RPBE ΔSCF on r2SCAN+rVV10 geometries predicts that a Bi atom (bonded to 3 O) of gaseous tris(tert-butoxo)bismuth (Bi(OtBu)3) (single molecule in vacuum) (remark: its lab check passed, but lacked some of these elements) has a core-level Bi 4f7/2 binding-energy shift (relative to Bi bonded to 3 C in gaseous BiMe3) of 1.05 eV.